Computed values

We ran r2SCAN+rVV10 on the reaction AsH2C(CH3)3(g) → AsHC(CH3)3* + H* (dissociative adsorption) at two atoms of one trimer (bare As and bare As) on clean InAs(111)B-2×2 (1.92 nm² cell) and found that its bond distance of the new As-As bond in the product state is 2.44 Å and its d(H-As) of the new bond, product is 1.53 Å.